DFT results

When a Te(As) center in tetragonal In3P2As [#119] (1 out of 5) is calculated with GGA-PBEsol, the substitution energy is 0.66 eV.
When a (110)-oriented thortveitite-type Sc2Si2O7 surface (film thickness 15.2 Å) is calculated with HSE, the calculated smallest direct gap is 6.184 eV.
We ran GGA-PBE on cubic PtBaP [#198] and found that its density of states within about 0.4 eV of the Fermi level is 0.389 states/eV per atom.
When orthorhombic Al3YN4 [#47] is calculated with DFT-LDA, the calculated band gap is 1.47 eV.